Simulation summary

According to r²SCAN+rVV10, Ba3Pb6Te2Se7 (space group P-31m) has a calculated smallest valence-to-conduction band separation at the same k-point of 1.43 eV.
At the LDA level, Pd3LaS4 (space group No. 223) shows a bulk modulus B_0 of 125 GPa.
According to HSE06+D3, Bi2O8Se2 (space group No. 14) has a magnetic moment of 0.00 Bohr magnetons per atom.
According to r2SCAN, Pt7Mg4Sm23 (space group No. 186) (remark: 4f moments left out) has a largest atomic magnetic moment of 0.09 μ_B, a spontaneous magnetization of 0.02 T and a Fermi-level spin polarization magnitude of 4 %.
At the r²SCAN+U level, Co2F5 (space group C2/c) shows a ΔH_f of -2.19 eV atom⁻¹.
According to r²SCAN+rVV10, against HSE06's band edges, the H_i defect in white phosphorus (space group No. 2) has a depth of the defect's deepest level from the nearer band edge of 1.53 eV, a donor transition level below the conduction band minimum of 2.22 eV, a defect acceptor level above the valence band edge of 2.50 eV and a H⁺ interstitial formation energy at the valence band edge of 0.31 eV.
At the r2SCAN level, TaZrN (space group No. 129) shows a shear elastic modulus of 111 GPa and an E of 285 GPa.
At the an optimally tuned hybrid (PBE-based) level, In2Cd2Hg4Ag2TeS9 (space group No. 5) shows a tuned percentage of short-range HF exchange of 31.3 % and a quadratic spread of the Wannier function used to tune the functional of 2.56 Å².
According to r2SCAN, the (100) surface of AlMnSi (space group No. 129) has a surface energy γ of 1.66 J/m².
According to r²SCAN+rVV10, the (001) surface of BiCuS2 (space group Pnma) has an ionisation energy of 5.44 eV.
At the r2SCAN level, Sc3ZnN2 (space group No. 194) shows a ΔH_f of -1.49 eV atom⁻¹.
At the r2SCAN level, Mo8Ca8Ba15O48 (space group No. 216) shows a ΔH_f of -2.87 eV atom⁻¹.
At the HSE06+D3 level, SnZnS2 (space group No. 62) shows a volume per atom of 21.6 Å3/atom.
At the HSE06 level, CuSiB6 (space group No. 64) shows a calculated smallest valence-to-conduction band separation at the same k-point of 1.96 eV.
According to r²SCAN+rVV10, Pb11In6SnTe12I6 (space group Cm) has a shear elastic modulus of 12 GPa and an E of 32 GPa.
According to r²SCAN+rVV10, Cu4LaCa4O8Cl2 (space group No. 139) has a Wulff-shape surface energy Σγ_hkl A_hkl/ΣA_hkl of 0.59 J/m², a fractional area of the dominant set of symmetry-equivalent faces on the Wulff polyhedron of 65 % and an elongation of the Wulff shape of 1.
According to r2SCAN, Pt4B (space group No. 164) has a density ρ of 19.09 g cm⁻³, a ΔE vs. competing phases of 82 meV/atom, an E_coh of 5.89 eV atom⁻¹ and a density of states at the Fermi level of 0.86 per eV per atom.
At the r²SCANh level, Be12Zn4PoSe15 (space group No. 160) (non-spin-polarized) shows a density ρ of 4.83 g cm⁻³.
At the r2SCAN level, Pb2BeSi2O7 (space group P42/mnm) shows a magnetic moment of 0.00 Bohr magnetons per atom.
At the r2SCAN level, MoBAs (space group No. 51) shows a ΔH_f of -0.19 eV atom⁻¹.
At the r²SCAN+D4 level, Lu4GeC2 (space group No. 166) shows a shear elastic modulus of 51 GPa and an E of 127 GPa.
According to r2SCAN, the (310) surface of Zn2HgSi3As6 (space group No. 24) has a surface energy γ of 0.67 J/m².
At the r²SCAN+rVV10 level, Na3Nb2O4 (space group P-3m1) shows a volume per atom of 12.4 Å3/atom.
According to r2SCAN, Sn3Zr2Hf4N4 (space group No. 156) has a ΔH_f of -1.27 eV atom⁻¹.